Simulation summary

Crystal	Symmetry	Case	Theory	Result
Pt4Cu	I4/m	-	optB86b-vdW	E_f -0.1 eV atom⁻¹
Sc3FeO	Pm-3m, no. 221	-0.5% biaxial strain in the (111) plane	SOGGA11	electronic density of states near the Fermi level (within about 0.2 eV) 1.195 states/eV per atom; spin polarization near EF 19.72 %; maximum site-projected spin moment 2.141 Bohr magnetons; E(ε) − E(0) 0.798 meV per atom; mean in-plane stress σ∥ (positive = tensile) -0.974 GPa